formula & system & theory & remark & harmonic wavenumber [cm-1] \\
\hline
amorphous SiO2 with 4.1 OH per nm² & band of the symmetric C-H stretch of CH2 bonded to C and N (one mode per cell) at the reacting site after the step O-H* + O-Hf(NEtMe)3* → (O)2Hf(NEtMe)2* + HNEtMe (earlier: Hf(NEtMe)4 binds at O-H and loses NEtMe as HNEtMe), 1.5 nm² cell & rev-vdW-DF2 & such values missed their lab check in r2SCAN+rVV10; one small patch, and a learned potential made the glass; the product may have lower forms & 2884 \\